Computed values

In the lab, SiC (cubic, F-43m) shows a smallest direct gap of 6.0 eV (300 K).
Q: What does GW (G0W0@PBE) give for 2H-SiC (P63mc)?
A: The theoretical E$_{g}$^dir is 4.989 eV.

Q: What does HSE06@PBE give for hexagonal HgS$_{2}$Zn (P6$_{3}$mc) (+6.75% shear strain between [1-100] and [0001])?
A: The theoretical E$_{g}$^dir is 1.373 eV.

Q: What does HSE06@PBE give for tetragonal La$_{2}$O$_{6}$W (I$\bar{4}$2m)?
A: The theoretical E$_{g}$^dir is 6.082 eV.

Measurements on PbS (Fm-3m) find a smallest direct gap of 0.41 eV (rocksalt, 300 K).
Q: What does PBEsol0 give for galena (PbS) (Fm-3m)?
A: The theoretical E$_{g}$^dir is 1.446 eV.